compound, symmetry, case, functional, remark, result
reaction Ni(CH2CHCH2)Cp(g) + Si2H6(g) → NiSi2(s) + CpH(g) + CH3CHCH2(g) + 2 H2(g), -, -, ωB97M(2) with measured sublimation enthalpies and rev-vdW-DF2's formation energy of the solid, the same calculation in ωB97M-V missed its lab check, heat of reaction at 298 K (ΔH) -1.19 eV
wurtzite beryllium monoxide, "P63mc, #186", vanadium dopant on a beryllium site, r2SCAN, "may be far off, from a poor partition", "net atomic charge of V from Bader analysis, defect charge state +3 2.30 e; net atomic charge of V from Bader analysis, defect charge state +2 2.12 e; net atomic charge of V from Bader analysis, defect charge state +1 1.85 e; net atomic charge of V from Bader analysis, defect charge state 0 1.45 e; net atomic charge of V from Bader analysis, defect charge state -1 0.97 e; net atomic charge of V from Bader analysis, defect charge state -2 0.47 e"
Y2Ir3Ge5, Ibam, "r2SCAN structure, axes c < a < b", r2SCAN, -, vF (Fermi-surface average) 4.00 ×10⁵ m/s
polar orthorhombic (Pca21) HfO2 with Lu on 12.5% of the cation sites and Ta on 12.5% of the cation sites, -, "stress-free, Hf24Lu4Ta4O64 SQS supercell, one configuration", r2SCAN, -, "⟨ε^S⟩, static relative permittivity 22.7; low-frequency dielectric constant along [100], the long axis, at constant strain 20.1; static relative permittivity εr along the b axis at constant strain 25.1; clamped static relative permittivity along the polar axis c 23.0"
gas-phase dissociation c-C4H6F2⁺ → C4H6F (SMILES F[C]1CCC1) + F⁺, -, "parent molecule: 1,1-difluorocyclobutane", ωB97M-V//ωB97X-D3(BJ), not checked against measurements, energy change on dissociation at 0 K 12.59 eV
β-Si3N4(0001) surface terminated with 6.0 NH2 and 6.0 NH per nm², -, "loss peak (mostly the antisymmetric N-H stretch of weakly hydrogen-bonded NH2 bonded to Si) in the infrared difference spectrum (after less before, reacting groups only, field normal to the surface, 20 cm-1 line width) of the step N-H* + SiMe3Cl → N-SiMe3* + HCl, 1.5 nm² supercell", r2SCAN+rVV10, such values missed their lab check in r2SCAN+rVV10; the product may have lower forms, vibrational frequency in the harmonic approximation 3598 cm-1
amorphous InGaZnO4 of low density (5.24 g/cm³), -, "Zn atom (bonded to 4 O at 1.91 to 2.09 Å), defect-free, quenched sample 8", HSE06 on r2SCAN geometries, such values missed their lab check; a learned potential made the glass, nuclear quadrupole coupling constant C_Q of ⁶⁷Zn 25.3 MHz
"Ru (0001), bare", -, "reaction Ru(dmpd)2 → C14H21Ru* + H* (by C-H scission; Ru(dmpd)2 = bis(2,4-dimethylpentadienyl)ruthenium) at a full inhibitor layer of acetic acid (bound by AcOH → C2H3O2* + ½ H2; 7.6 per nm²), less one molecule per cell,, 1.57 nm² surface unit cell", optB88-vdW//r2SCAN+rVV10, "not checked against measurements; a product has no bond to the surface, and might desorb", "ΔE, separated reactants → adsorbed products 0.43 eV"
Si(001)-(2×1):H at an in-plane strain of −1.5%, -, "reaction Sn (second layer) + Si (top layer) → Sn (top layer) + Si (second layer) (direct exchange between the top two layers; the two bonded atoms swap places directly, with no adatom or vacancy to help), surface cell area 2.29 nm²", RPBE//r2SCAN+rVV10, not checked against measurements, activation barrier 2.53 eV; energy barrier of the reverse step 2.59 eV
isolated Ti⁰–Lu⁰ atom pair, -, "lowest electronic state found, interaction energy divided by the bare nuclear Coulomb repulsion", scalar-relativistic r2SCAN, not checked against measurements, screening function χ at an internuclear separation of 0.7 Å 0.0190; screening function χ at an internuclear separation of 0.8 Å 0.0126; screening function χ at an internuclear separation of 0.9 Å 0.00836
clean α-Al2O3(0001), -, "N atom (bonded to 2 C and W, and to Al of the surface; one of 2 alike) of intact adsorbed W(NtBu)2(NMe2)2, surface coverage 0.73 nm⁻²", HSE06 ΔSCF on r2SCAN+rVV10 geometries, "its lab check passed, but had no case like this", "N 1s binding energy (referenced to the vacuum level of the adsorbate-free surface, calibrated to one measured line) 404.15 eV"
surface dissociation step AlFI* + * → AlI* + F* on Al/Ni-terminated NiAl(110), -, -, optB88-vdW//rev-vdW-DF2, the same calculation in rev-vdW-DF2 missed its lab check, activation barrier relative to the adsorbed reactant 0.74 eV
a parallel bilayer of WSe2 in AbA BcB stacking, -, "at +2% biaxial strain, sites lettered from the bottom, anions in capitals", r2SCAN+rVV10, not checked against measurements, computed bandgap energy 1.09 eV
BN, F-43m, "interstitial Al, charge +3, no free-carrier scattering, 1e20 defects/cm³, 300 K, relaxation-time approximation", PBEsol (partly with r2SCAN force constants) + T-matrix and Boltzmann transport, the same calculation in r2SCAN missed its lab check on dopants that give free carriers; the defect's scattering is probably a little low, 50% accumulation frequency of the lattice thermal conductivity 4.7 THz; phonon MFP at 50% thermal conductivity accumulation 780 nm
InNi2Sc, "Fm-3m, #225", -, r2SCAN + SOC, not checked against measurements, G/A (ballistic) across (001) 0.733 ×10¹⁵ S/m²; G/A (ballistic) across (110) 0.818 ×10¹⁵ S/m²; G/A (ballistic) across (111) 0.877 ×10¹⁵ S/m²; orientation-averaged ballistic conductance per unit area 0.814 ×10¹⁵ S/m²
the gas-phase reaction GeI4 + NH3 → GeI3(NH2) + HI, -, -, ωB97M(2)//PBE0-D3(BJ), not checked against measurements, "heat of reaction at 298 K (ΔH, negative if exothermic) 62.0 kJ/mol"